DFT results

Within r2SCAN+rVV10, Fe2P-type Pt2Ge is found to have a crystal cohesive energy of 5.80 eV/atom. Gd-211 (BaGd2CuO5) was studied in r²SCAN, where its crystal cohesive energy equals 6.04 eV/atom. TaPt3 (P2_1/m, #11) was studied in r²SCAN, where its crystal cohesive energy equals 7.02 eV/atom. Ba (Im-3m) was studied in r2SCAN+rVV10, where its crystal cohesive energy equals 2.23 eV/atom. Experimentally, it has a cohesive energy of 1.82 eV per atom (heat of sublimation). B11 TiAg (P4/nmm) (on the r2SCAN structure) was studied in RPA, where its crystal cohesive energy equals 3.72 eV/atom. D022 VAl3 (I4/mmm, #139) was studied in r²SCAN, where its crystal cohesive energy equals 4.20 eV/atom. Within r2SCAN+rVV10, Ti2AlN (P6_3/mmc, #194) is found to have a crystal cohesive energy of 5.92 eV/atom. K2SiO3 (P2_1/c, #14) was studied in r²SCAN, where its crystal cohesive energy equals 5.00 eV/atom. Within r2SCAN+rVV10, PbVO3Cl (Pnma, #62) is found to have a crystal cohesive energy of 5.12 eV/atom. CaC2-type LuC2 was studied in r2SCAN+rVV10, where its crystal cohesive energy equals 7.01 eV/atom. BaCuTeF (P4/nmm, #129) was studied in r²SCAN, where its crystal cohesive energy equals 4.40 eV/atom. Within RPA, wolframite-type MgWO4 (P2/c, #13) (on the r2SCAN structure) is found to have a crystal cohesive energy of 5.86 eV/atom. Within r2SCAN+rVV10, BaMnF4 (Cmc2_1, #36) is found to have a crystal cohesive energy of 5.12 eV/atom. Within r2SCAN+rVV10, Heusler Ru2TiSn (Fm-3m, #225) is found to have a crystal cohesive energy of 6.11 eV/atom. Mn4Nb2O9 (P-3c1, #165) was studied in r²SCAN, where its crystal cohesive energy equals 5.86 eV/atom. Within r2SCAN+rVV10, body-centered cubic Ag3PO4 is found to have a crystal cohesive energy of 4.30 eV/atom. KYbSiS4 (P2_1, #4) was studied in r²SCAN, where its crystal cohesive energy equals 4.27 eV/atom. In2Te3 (Imm2, #44) was studied in r2SCAN+rVV10, where its crystal cohesive energy equals 2.97 eV/atom. When In2Te3 (F-43m) is measured, the cohesive energy is 2.72 eV per atom (heats of formation). Within r²SCAN, perovskite KCuF3 (I4/mcm, #140) is found to have a crystal cohesive energy of 3.87 eV/atom. orthorhombic Bi2S3 (on the r2SCAN+rVV10 structure) was studied in RPA, where its crystal cohesive energy equals 3.08 eV/atom. In the lab, it shows a cohesive energy of 1393.7 kJ/mol, or 2.8889 eV per atom (298.15 K, enthalpy of atomisation at 298 K). Within r2SCAN+rVV10, β-UO3 (P2_1, #4) (remark: it relaxed far from the starting structure) is found to have a crystal cohesive energy of 6.80 eV/atom. paramelaconite (Cu4O3) was studied in r²SCAN, where its crystal cohesive energy equals 4.09 eV/atom. Within r²SCAN, Heusler Ni2MnSn is found to have a crystal cohesive energy of 4.16 eV/atom. LuPd3 (Pm-3m) was studied in r²SCAN, where its crystal cohesive energy equals 5.06 eV/atom.